{"formula": "bare, unpassivated (10-10) GaN", "case": "surface Ga atom (bonded to H and 3 N; 0.1 Å above the adsorbate-free surface's top heavy atom) beside reacted GeH4 (split into GeH3 (on N) and H (on Ga)), areal coverage of 1.01 per square nanometer", "xc": "r2SCAN+rVV10", "remark": "other products may be lower", "bond length Ga-H [Å]": 1.56, "shortest bond length Ga-N [Å]": 1.96, "longest bond length Ga-N [Å]": 2.01}